Within ωB97M-V//r2SCAN+rVV10, the etch step (*O)2SiF(OH) + HCl(g) → (*O)2SiClF + H2O(g) (HCl replacing OH) on amorphous SiO$_2$ surface bearing 4.1 OH per square nanometre (at a site where one Si atom starts bonded to F at 1.59, O at 1.59, O at 1.61, O at 1.63 Å, 1.45 nm² cell) (remark: r2SCAN+rVV10 missed its lab check on barriers; one patch of a glass that a learned potential made; one site of one small amorphous model; the reference surface relaxed to a lower form; the surface is metastable, as it has a lower form) is found to have an E$_a$ from the adsorbed state of 0.82 eV, a transition state energy with respect to the separated reactants of 0.51 eV, a reverse activation energy from the adsorbed products of 0.74 eV and an overall activation barrier including product desorption (maximum energy increase from any state to a subsequent one) of 0.82 eV.